DFT results

When a single Cu adatom at an A-type step on Cu(111) with 50% Ni in the edge row, at every other site is calculated with r2SCAN+rVV10 (remark: this method missed its lab check on barriers; the added element's arrangement is assumed), the activation energy for adatom hopping on the upper terrace is 0.073 eV, the ledge diffusion barrier, hopping at the foot of the step is 0.418 eV, the step-down diffusion barrier via the hopping mechanism, relative to the upper-edge site is 0.557 eV, the ΔE$_{ES}$ for the hopping mechanism, E$_{TS}$(descent) − E$_{TS}$(terrace) is 0.386 eV, the descent saddle-point energy for the exchange mechanism, relative to the upper-edge adsorption site is 0.470 eV and the additional step-edge barrier for exchange descent, taken as descent saddle energy minus terrace saddle energy is 0.299 eV.
We ran DFT (PBEsol) on a single Ru adatom at an A step (square microfacet) of Ru(0001) whose edge carries Mg in every third site (remark: the same calculation in r2SCAN+rVV10 missed its lab check on barriers; the adatom is metastable, as it's lower once it enters or rearranges the surface; the added element's arrangement is assumed) and found that its activation energy for adatom hopping on the upper terrace is 0.897 eV, its ledge diffusion barrier, hopping at the foot of the step is 1.790 eV, its step-down diffusion barrier via the hopping mechanism, relative to the upper-edge site is 1.066 eV, its ΔE$_{ES}$ for the hopping mechanism, E$_{TS}$(descent) − E$_{TS}$(terrace) is 0.504 eV, its descent saddle-point energy for the exchange mechanism, relative to the upper-edge adsorption site is 0.547 eV and its additional step-edge barrier for exchange descent, taken as descent saddle energy minus terrace saddle energy is -0.016 eV.